[AM05] Pb₂Bi₂Te₅ (Cm) (remark: doubtful: it includes the strain energy of another functional's geometry): E_form = -0.23 eV atom⁻¹; vs expt.: Pb2Bi2Te5 (P-3m1): formation enthalpy -225 kJ/mol
[GGA-PBE] In₂SeS, 2D sheet, +1.5% biaxial strain in its plane: directional harmonic mean hole mass ⟨1/mh*⟩⁻¹ = 3.402 mₑ
[PBE+U] Mn₄SnSiO₈ (I4̄m2): magnetization M = 0.00 Bohr magnetons per atom
[GLLB-SC] AlSiGeTaO₈ (I4̄m2): conduction-band effective mass = 1.24 mₑ